{"compound": "orthorhombic Cs3InBi2", "space_group": "Ibam", "method": "r²SCAN+rVV10", "band centre from the valence band top (filled shells, Bi 6s) [eV]": -9.85, "electrons per atom (filled shells, Bi 6p)": 4.1, "band centre from the valence band top (filled shells, Bi 6p) [eV]": -1.00}
{"compound": "rhombohedral LaZnAsSe", "space_group": "R-3m", "method": "r²SCAN+rVV10", "band centre from the valence band top (filled shells, As 4s) [eV]": -10.64, "electrons per atom (filled shells, As 4p)": 4.4, "band centre from the valence band top (filled shells, As 4p) [eV]": -2.45, "electrons per atom (filled shells, Se 4p)": 4.5, "band centre from the valence band top (filled shells, Se 4p) [eV]": -1.53}
{"compound": "KCrHfS4", "space_group": "Pm", "method": "r2SCAN", "band centre from the valence band top (filled shells, S 3p) [eV]": -2.53}
{"compound": "Tl3PuSb2Te6", "space_group": "C2/m", "method": "r²SCAN+rVV10", "band centre from the valence band top (filled shells, Te 5p) [eV]": -2.31}
{"compound": "tetragonal Cs3Sn2I2Br5", "space_group": "I4/mmm", "method": "r²SCAN+rVV10", "band centre from the valence band top (filled shells, I 5p) [eV]": -2.46, "electrons per atom (filled shells, Br 4p)": 5.5, "band centre from the valence band top (filled shells, Br 4p) [eV]": -3.53}
{"compound": "Cs3KTh2S6", "space_group": "C2/m", "method": "r²SCAN+rVV10", "band centre from the valence band top (filled shells, Th 5f) [eV]": -1.03, "electrons per atom (filled shells, S 3p)": 4.9, "band centre from the valence band top (filled shells, S 3p) [eV]": -1.32}
{"compound": "Cu2FeZr3S8", "space_group": "R-3m", "method": "r2SCAN", "band centre from the valence band top (filled shells, S 3p) [eV]": -3.85}
{"compound": "monoclinic LiBaGaAs2", "space_group": "C2/m", "method": "r2SCAN", "band centre from the valence band top (filled shells, As 4s) [eV]": -10.31, "electrons per atom (filled shells, As 4p)": 4.3, "band centre from the valence band top (filled shells, As 4p) [eV]": -2.15}
{"compound": "CsLiPaSe3", "space_group": "Cmcm", "method": "r²SCAN+rVV10", "band centre from the valence band top (filled shells, Se 4p) [eV]": -2.93}
{"compound": "orthorhombic Cu2SiTe3", "space_group": "Fdd2", "method": "r²SCAN+rVV10", "band centre from the valence band top (filled shells, Te 5p) [eV]": -3.85}
{"compound": "Ag2AuPS4", "space_group": "Fmm2", "method": "r2SCAN", "band centre from the valence band top (filled shells, S 3p) [eV]": -3.52}
{"compound": "monoclinic MnTeCl6", "space_group": "C2/m", "method": "r²SCAN+U+rVV10", "band centre from the valence band top (filled shells, Cl 3p) [eV]": -2.13}